TaNb2WCo8 [P3m1, trigonal], point defect Zr_{Nb} (next to 12 Co, 1 Nb and 3 W), 1 in 6 | GGA-PBEsol | density of states within about 0.4 eV of the Fermi energy 1.475 states/eV per atom
Ni3Ti-type TiPt3, point defect Ag_{Ti} (site 1 of 2), 1 in 8 | HSE | density of states within about 0.4 eV of the Fermi energy 0.402 states/eV per atom
Cu3AsS4 [P-43m, cubic] | OFR2 | density of states within about 0.4 eV of the Fermi energy 0.399 states/eV per atom
V6GeSb [Pm-3], neutral Sb-on-Ge antisite, 32-atom cell | GGA-PBEsol | density of states within about 0.4 eV of the Fermi energy 1.055 states/eV per atom
IrPd3Ni4Si8 [Cm, monoclinic], neutral point defect H_{i}, 32-atom cell | r2SCAN+rVV10 | density of states within about 0.4 eV of the Fermi energy 0.279 states/eV per atom
1T-TiSe2, point defect Fe_{Ti}, 1 in 9 | rev-vdW-DF2+SOC | density of states within about 0.4 eV of the Fermi energy 0.432 states/eV per atom | net spin magnetisation per cell 1.229 Bohr magnetons | largest single-site spin moment (m_max) 1.344 Bohr magnetons | largest orbital moment magnitude on any atom 0.119 Bohr magnetons
Ca3LaZn8 [P3, trigonal], neutral point defect V_{Ca} (next to 3 Ca, 1 La and 12 Zn), 36-atom cell | HSE | density of states within about 0.4 eV of the Fermi energy 0.390 states/eV per atom
Ti3Co4Al [P4/mmm, tetragonal], point defect Sn_{Al}, 1 in 4 | r²SCAN | density of states within about 0.4 eV of the Fermi energy 0.391 states/eV per atom | spin polarisation near the Fermi level 82.68 % | net spin magnetisation per cell 12.79 Bohr magnetons | largest single-site spin moment (m_max) 1.245 Bohr magnetons